First-principles data

We ran MACE-MPA-0 (machine-learned potential) on TiAuNiAl (No. 216) and found that its enthalpy of formation is -0.46 eV per atom.

When Nb₃B₂ (No. 127) is calculated with HSE06 hybrid DFT, the enthalpy of formation is -0.79 eV per atom.

We ran MACE-MPA-0 (machine-learned potential) on Ga₂B₄As₃N₃ (No. 156) and found that its enthalpy of formation is -0.18 eV per atom.

When B₃GaAlSb₅ (No. 160) is calculated with MS0 (remark: doubtful: it includes the strain energy of another functional's geometry), the enthalpy of formation is 0.31 eV per atom.